Ca$_2$TaMoO$_6$ (space group C2/m) was studied in r²SCAN+U, where its elastic modulus c$_{44}$ equals 102 GPa, its elastic modulus c$_{55}$ equals 98.9 GPa, its elastic modulus c$_{66}$ equals 58.0 GPa, its elastic modulus c$_{15}$ equals 23.9 GPa, its elastic modulus c$_{25}$ equals -33.9 GPa and its elastic modulus c$_{35}$ equals -30.4 GPa.
Within r2SCAN meta-GGA, La$_6$IrPt$_5$ (space group C2/m) is found to have a ρλ along the worst axis of 17.8 ×10⁻¹⁶ Ω m².
Within r2SCAN meta-GGA, La$_3$Ga$_2$Ge$_3$ (space group Cmcm) is found to have a mean imaginary part of the interband dielectric function from 800 to 2500 nm of 27.
V$_6$CrSn (space group Pm$\bar{3}$) was studied in r2SCAN meta-GGA, where its real part of the dielectric function at 633 nm equals -4.2 and its imaginary part of the relative permittivity at 633 nm equals 31.
Within r²SCAN+rVV10, CsZnAlAs$_2$ (space group Cmme) is found to have a band gap pressure coefficient of -56.0 meV/GPa, a calculated band-gap deformation potential dE_g/d ln V of 1.37 eV, a calculated volume deformation potential of the minimum direct band gap of 0.92 eV and a bulk modulus (K) of 24.5 GPa.
Within r2SCAN meta-GGA, La$_2$Ni$_4$PdAs$_3$ (space group P$\bar{4}$m2) is found to have an imaginary part of the interband dielectric function at 3 eV of 10 and an imaginary part of the interband dielectric function at 5 eV of 7.5.
Within r2SCAN meta-GGA, SrGeF4 (space group P4/nmm) is found to have a r²SCAN energy gap without spin-orbit interaction of 4.62 eV.
Within r2SCAN meta-GGA, CrZr2Se4 (space group C2/m) is found to have a mean Bader basin volume V$_{Bader}$ of Cr of 12.2 Å3, a mean Bader basin volume V$_{Bader}$ of Zr of 14.1 Å3 and a mean Bader basin volume V$_{Bader}$ of Se of 28.7 Å3.
Within r2SCAN meta-GGA, Fe$_8$Ir (space group I4/mmm) is found to have a plasma energy ħω_p of 5.22 eV, an rms band velocity at the Fermi level of 4.29 ×10⁵ m/s, a ρ$_0$ × λ of 9.81 ×10⁻¹⁶ Ω m², a min. plasma freq. of 5.06 eV, a largest principal value of ω$_p$ of 5.51 eV and a ρ$_{0λ}$ along the best axis of 7.50 ×10⁻¹⁶ Ω m².
Within r²SCAN+rVV10, Cr$_4$TiTe$_8$ (space group P$\bar{3}$m1) is found to have a formation energy of -0.53 eV per atom.
Rb5Np2O8(O2)2 (space group C2/m) was studied in r2SCAN meta-GGA, where its occupation n_4p per Rb atom equals 6.0, its occupied Rb 4p band center relative to the Fermi level equals -10.50 eV, its occupation n_6d per Np atom equals 1.7, its occupied Np 6d band center relative to the Fermi level equals -3.90 eV, its occupation n_5f per Np atom equals 3.7 and its occupied Np 5f band center relative to the Fermi level equals -2.33 eV.
Within r²SCAN shifted to the HSE06 gap, K$_2$PdH$_4$ (space group I4/mmm) is found to have a direct absorption onset at α = 1 μm⁻¹ of 3.91 eV, a calculated absorption onset relative to the band gap of 0.00 eV, a direct absorption onset at α = 10 μm⁻¹ of 4.42 eV, a direct optical absorption coefficient α at λ = 589 nm of 0.00 per μm and a photovoltaic efficiency limit of a 0.5 μm film from direct optical transitions of 0.1 %.
Within r2SCAN meta-GGA, Al$_2$S$_3$ (space group Cc) is found to have a hole mass 11° off the c-axis of 0.77 m_0, an effective mass of holes at 11° to the bc-plane normal of 5.4 m_0 and a hole mass along the b-axis of 6.1 m_0.
Within r2SCAN meta-GGA, Mg$_5$PdAg$_4$ (space group P4/mmm) is found to have a lightness in the CIE L*a*b* color space of 88, an a* coordinate in CIELAB color space of 0.00, a color parameter b* of -2 and a colour coordinate C* (CIELAB) of 2.
LaCuGaAl (space group R3m) was studied in r2SCAN meta-GGA, where its occupation n_4s per Ga atom equals 1.1, its occupied Ga 4s band center relative to the Fermi level equals -6.33 eV, its occupation n_4p per Ga atom equals 2.4, its occupied Ga 4p band center relative to the Fermi level equals -2.52 eV, its occupation n_3p per Al atom equals 2.2 and its occupied Al 3p band center relative to the Fermi level equals -2.57 eV.
NbPt$_2$Be (space group P4/mmm) was studied in r2SCAN meta-GGA, where its free-carrier plasma energy without interband screening equals 5.84 eV, its minimum Drude plasma frequency over polarization directions equals 5.06 eV, its plasmonic quality factor −ε$_1$/ε$_2$ at 633 nm equals 0.01, its α$_s$ (opaque sample) equals 39 %, its visible light transmission (VLT) through a 10 nm film equals 18 % and its hyperbolic bandwidth equals 0.00 eV.